- low-density amorphous structure of InGaZnO<sub>4</sub> at 5.24 grams per cubic centimetre, O atom (neighbours Ga at 1.83 Å (which has 4 O), Zn at 1.88 Å (3 O), Zn at 1.90 Å (3 O); 3.28 Å from the defect) at an O vacancy (charge 0; the missing O was bonded to 1 In and 2 Zn; nearest metals In at 1.7 Å, Zn at 1.7 Å, Zn at 2.9 Å, Ga at 3.1 Å and Ga at 3.3 Å): r²SCAN (remark: such values missed their lab check; a learned potential made the glass) ¹⁷O C_Q 5.48 MHz, asymmetry η<sub>Q</sub> of the quadrupole coupling tensor 0.21